formula	space group	method	zinc 3d occupation number per atom	normalized first moment of the occupied Zn 3d projected density of states about E$_{F}$ [eV]
YPdAuZn	R3m	r²SCAN	10	-7.51